First-principles data

With GGA-PBE, we obtain for KMgAs (P4/nmm) (under biaxial strain of -3% in the (100) plane) (remark: without LO-TO splitting) an ω_max(Γ) of 298 cm-1.
With HSE, we obtain for HfNiSi (F-43m) a theoretical energy band gap of 0.89 eV.